Compound & Case & Method & Remark & Isotropic ¹¹⁹Sn hyperfine coupling a [MHz] & Axial ¹¹⁹Sn hyperfine coupling b (A∥ = a + 2b) [MHz] \\
\hline
rutile SnO$_2$ & Ni on the Sn site, charge -2, spin 1, about D2h symmetry, nucleus: Sn with 6 O at 2.01 to 2.09 Å, 3.68 Å from the atom with the most spin, mean of 4 alike & PBEsol on HSE06 geometries & not a gapped ground state in this method; the isotropic part lacks core polarization & 3.87 & -2.02 \\